First-principles data

| Compound | System | Method | Remark | Result |
|---|---|---|---|---|
| low-density amorphous InGaZnO4 (5.53 g/cm³) | In atom (bonded to 6 O; 2.85 Å from the defect) at interstitial H (charge -1; as a hydroxyl; nearest metals Ga at 2.4 Å, Ga at 2.5 Å, Zn at 2.5 Å, Zn at 2.7 Å and In at 2.9 Å) | r2SCAN meta-GGA | such values missed their lab check, which had only other elements; a learned potential made the glass; metals trap two of the electrons, and in HSE06 such forms are almost never as stable as charge +1; includes a lasting rearrangement of the glass | ¹¹⁵In C_Q -161 MHz; asymmetry parameter of the nuclear quadrupole interaction 0.73 |
| amorphous In-Zn oxide (In:Zn = 1:1) | In atom (bonded to 6 O at 2.14 to 2.44 Å), defect-free, quenched sample 2 | HSE06 on r²SCAN geometries | such values missed their lab check, which had only other elements; a learned potential made the glass; the sign means little, as η is near 1 | ¹¹⁵In C_Q -197 MHz |